Formula & System & Theory & Remark & Core-level C 1s binding energy (from the Fermi level, calibrated to one measured line) [eV] \\
\hline
(111)-oriented TiN with O on every N site of the next growth layer and H attached to one of every three such O atoms & C atom (in C11H24HfN3, which has no bond to the surface; bonded to 3 H and N; one of 6 alike) of reacted HfCp(NMe2)3 (turned into C11H24HfN3 (with H from the slab, with no bond to the surface)), at a coverage of 0.62/nm² & PBEsol ΔSCF on r²SCAN+rVV10 geometries & its lab check passed, but had no case like this; an idealized termination; other products may be lower; the hole is probably overscreened in this small cell; a charge-transfer final state, so the main line may lie higher & 287.12 \\